DFT results

Compound  Space group  Case  Method  Remark  Result
Si-I  -  interstitial fluorine atom, q = -1  PBEsol  -  isotropic on-site force constant of F 2.2 eV/Å²
wurtzite BeO  -  interstitial fluorine atom, q = -1  PBEsol  -  on-site spring constant k_min of fluorine in the most compliant direction 20.1 eV/Å²; on-site force constant of F along the intermediate principal axis 27.2 eV/Å²; on-site IFC of F (stiffest axis) 27.2 eV/Å²
wurtzite InN  -  fluorine replacing nitrogen, q = +2  PBEsol  the host's gap nearly or wholly closes in this functional  on-site spring constant k_min of fluorine in the most compliant direction 2.3 eV/Å²; on-site force constant of F along the intermediate principal axis 2.5 eV/Å²; on-site IFC of F (stiffest axis) 2.5 eV/Å²
MgO  Fm-3m  interstitial F, charge -1  PBEsol  -  isotropic on-site force constant of F 20.3 eV/Å²